Within RPBE//rev-vdW-DF2, Me-amd adsorbed on Ru(0001) (Me-amd: N,N'-dimethylacetamidinate) (remark: the same calculation in rev-vdW-DF2 missed its lab check) is found to have a formation energy (against CH4(g), NH3(g) and H2(g)) of 4.89 eV.
MoF adsorbed on Mo(110) precovered with 6.2 I per nm² (1.12 nm² cell) was studied in optB88-vdW//rev-vdW-DF2 (remark: the same calculation in rev-vdW-DF2 missed its lab check on clean surfaces), where its formation energy (against Mo(s), HF(g) and H2(g)) equals 0.10 eV and its change in adsorption energy from the clean surface (positive if weaker) equals 0.60 eV.
Within rev-vdW-DF2, CCCCC adsorbate on NiSi2(111), Si-terminated (remark: this method missed its lab check) is found to have a formation energy (against CH4(g) and H2(g)) of 10.78 eV.
O-site Cl in amorphous Ga-Zn mixed oxide ([Ga]:[Zn] = 2:1) (O site, originally CN = 4 with r(O–Ga) = 1.85, 2.03 Å and r(O–Zn) = 2.12, 2.15 Å, E_C − E_F = 0, w.r.t. ½Cl2 and ½O2) was studied in r²SCAN (remark: a learned potential made the glass; not checked against measurements; one site in one model), where its formation energy (charge +1) equals 1.61 eV.
Within HSE06 (relaxed in HSE06), O-site F in amorphous In-Zn mixed oxide ([In]:[Zn] = 5:1) (O site, originally CN = 3 with r(O–In) = 2.04, 2.06, 2.08 Å, E_C − E_F = 0, w.r.t. ½F2 and ½O2) (remark: a learned potential made the glass; not checked against measurements; one site in one model; the ion has left its site, so it's more like an interstitial near a neutral vacancy) is found to have a formation energy (charge -1) of -0.10 eV.
Within HISS, O-site F in amorphous In-Zn mixed oxide ([In]:[Zn] = 1:5) (O site, originally CN = 4 with r(O–Zn) = 2.00, 2.11 Å and r(O–In) = 2.15, 2.21 Å, E_C − E_F = 0, w.r.t. ½F2 and ½O2) (remark: a learned potential made the glass; not checked against measurements; one site in one model) is found to have a formation energy (charge +1) of -1.25 eV and a formation energy (charge -1) of -0.18 eV.
CH3N(CH)NH2 adsorbed on Co(0001) was studied in RPBE//rev-vdW-DF2 (remark: the same calculation in rev-vdW-DF2 missed its lab check), where its formation energy (against CH4(g), NH3(g) and H2(g)) equals 4.73 eV.
atomic O adsorbed on Ir(111) precovered with 1.9 (MeCp) per nm² (simulation cell of 1.61 nm² in the surface plane) was studied in optB88-vdW//rev-vdW-DF2 (remark: the same calculation in rev-vdW-DF2 missed its lab check on clean surfaces), where its formation energy (against H2O(g) and H2(g)) equals 0.36 eV.
V_O near the a-Al2O3/a-InGa3Zn2O8 interface (at a depth of 1.1 Å in amorphous InGa3Zn2O8 from interface 1, with 2 Ga and 1 In nearest neighbors, E_F = E_VBM of a-InGa3Zn2O8, relative to molecular O2) was studied in r²SCAN (remark: one site in one model; a lower structure may be missing; not checked against measurements), where its formation energy (charge +2) equals -0.75 eV.
O-site N in amorphous In-Ga mixed oxide ([In]:[Ga] = 2:1) (at an O site originally bonded to Ga at 1.85 Å, In at 2.17 Å, In at 2.18 Å, Ga at 2.23 Å, Fermi level at the conduction band minimum, against ½N2 and ½O2) was studied in HSE (remark: a learned potential made the glass; not checked against measurements, and a related check on crystals missed; a single hole may be bound too weakly; one site in one model), where its formation energy (charge 0) equals 4.72 eV.
CF3CO on I/Rh(111) at an I precoverage of 4.0 atoms/nm² (simulation cell of 1.01 nm² in the surface plane) was studied in rev-vdW-DF2 (remark: this method missed its lab check on clean surfaces), where its formation energy (against H2O(g), CH4(g), HF(g) and H2(g)) equals 3.78 eV and its change in adsorption energy from the clean surface (positive if weaker) equals 0.16 eV.
incorporated water (one molecule, as H2O or two hydroxyls) in amorphous In-Ga-Zn-O with [In]:[Ga]:[Zn] = 2:3:1 (at a site beside a void where it rests at charge 0 as two hydroxyls, with O bonded to Ga at 2.08 Å, In at 2.20 Å, In at 2.36 Å, and O bonded to In at 2.11 Å, In at 2.22 Å, Fermi level at the conduction band minimum, against water vapour) was studied in HSE06 (relaxed in HSE06) (remark: a learned potential made the glass; not checked against measurements, and a related check on crystals missed; without dispersion; one site in one model), where its formation energy (charge 0) equals -0.59 eV.
MoI adsorbate on Mo3Si(110), Si-terminated was studied in rev-vdW-DF2 (remark: this method missed its lab check), where its formation energy (against Mo(s), HI(g) and H2(g)) equals -0.97 eV.
Within DD-PBE0, substitutional Cl at the O site in a-InGaZnO with In:Ga:Zn = 4:1:1 (nearest neighbors of the original O atom: Ga (2.00 Å), Zn (2.07 Å), In (2.27 Å), In (2.30 Å), E_F = E_C, vs. ½Cl2 and ½O2) (remark: a learned potential made the glass; not checked against measurements; one site in one model; includes a lasting rearrangement of the glass) is found to have a formation energy (charge +1) of 1.50 eV.
H_i at the Si3N4/GaN interface for both polarities of GaN (5.4 Å into the GaN from interface 2, the N face, (000-1), of GaN against Si3N4, bonded to 1 Ga + 1 N at charge +1, bonded to 3 Ga at charge -1, Fermi level at the VBM of GaN, against H2 molecules) was studied in r²SCAN (remark: one site in one model; the H stays a proton, with its electrons on the stack's own atoms; not checked against measurements), where its formation energy (charge 0) equals 2.83 eV.
Within optB88-vdW//rev-vdW-DF2, CH3CH2C adsorbed on Al-terminated Al3Ti(110) (remark: the same calculation in rev-vdW-DF2 missed its lab check) is found to have a formation energy (against CH4(g) and H2(g)) of 2.34 eV.
Within rev-vdW-DF2, Ti(HBr)(NH2)Br(ads) on TiN(100) with N/Ti termination (remark: this method missed its lab check; some starts fell apart, so it may be short-lived) is found to have a formation energy (against Ti(s), HBr(g), NH3(g) and H2(g)) of -3.34 eV.
CH3N(C)CH2CH2NC(ads) on CoAl(110) with Al/Co termination was studied in optB88-vdW//rev-vdW-DF2 (remark: the same calculation in rev-vdW-DF2 missed its lab check), where its formation energy (against CH4(g), NH3(g) and H2(g)) equals 4.84 eV.
substitutional Cl at the O site in a-InGaZnO with In:Ga:Zn = 5:1:6 (O site, host d(O–Zn) = 1.94, 1.97, 2.03 Å and d(O–In) = 2.10 Å, E_F = E_CBM, μ = ½E(Cl2) and ½E(O2)) was studied in r²SCAN (remark: a learned potential made the glass; not checked against measurements; one site in one model), where its formation energy (charge +1) equals 1.07 eV.
Within RPBE//rev-vdW-DF2, the CHCHCCHC adsorbate on (021)-oriented C49 TiSi2 terminated by its Si plane (lattice constants a < c < b) (remark: the same calculation in rev-vdW-DF2 missed its lab check) is found to have a formation energy (against CH4(g) and H2(g)) of 7.05 eV.
oxygen interstitial close to the amorphous HfO2/amorphous InGaZn4O7 interface (1.2 Å into the amorphous HfO2 from interface 1, bonded to 2 O in charge +2 and to 2 Hf + 1 Zn in charge -2, E_F at the VBM of amorphous InGaZn4O7, vs. O2 molecules) was studied in HISS (remark: one site in one model; includes a wider rearrangement of the stack; the defect moves or rebonds away from this site; not checked against measurements), where its formation energy (charge -2) equals 5.44 eV.
Within r²SCAN, V_O near the a-Al2O3/a-In3GaZn2O8 interface (interface 1, depth 3.3 Å into a-Al2O3, first shell of 4 Al, Fermi energy at the a-In3GaZn2O8 VBM, molecular O2 as reference) (remark: one site in one model; not checked against measurements) is found to have a formation energy (charge 0) of 7.06 eV.
Within RPBE//rev-vdW-DF2, CH3C(CH)O adsorbed on Al-terminated RuAl(100) (remark: the same calculation in rev-vdW-DF2 missed its lab check) is found to have a formation energy (against CH4(g), H2O(g) and H2(g)) of 2.70 eV.
Within HSE06 (relaxed in HSE06), substitutional F at the O site in amorphous InGaZnO4 quenched at 270 K/ps (on the oxygen site formerly bound to gallium at 1.87 Å, zinc at 2.03 and 2.05 Å and indium at 2.26 Å, Fermi energy at the conduction band edge, with respect to ½F2 and ½O2) (remark: a learned potential made the glass; not checked against measurements; one site in one model; includes a lasting rearrangement of the glass) is found to have a formation energy (charge +1) of -0.68 eV and a formation energy (charge -1) of 0.25 eV.